Simulation summary

Ca2BiO2(AsO4) (Cmc21), neutral O vacancy, O-rich / DFT (r2SCAN) / formation energy: 3.00 eV
Hg3BeS4 (I-42m), neutral Hg vacancy, Hg-rich / DFT (r2SCAN) / formation energy: 2.16 eV
Nd2TeS2 (P-3m1), neutral S vacancy, S-rich / DFT (r2SCAN) / formation energy: 4.30 eV
Ga2MgSiN4 (Pmn21, #31), neutral N-site vacancy, N-rich limit / DFT (r2SCAN) / formation energy: 4.83 eV
Ti2HfO (Cmmm, #65), neutral O-site vacancy, O-rich limit / DFT (r2SCAN) / formation energy: 6.19 eV
BaSe3 (P-421m, #113), neutral Se-site vacancy, Se-rich limit / r2SCAN+rVV10 / formation energy: 0.95 eV
Al4GaSb5 (Imm2, #44), neutral Ga-site vacancy, Ga-rich limit / DFT (r2SCAN) / formation energy: 2.92 eV
Ti3Zr2Pb5O15 (Pmm2, #25), neutral Pb-site vacancy, Pb-rich limit / DFT (r2SCAN) / formation energy: 3.69 eV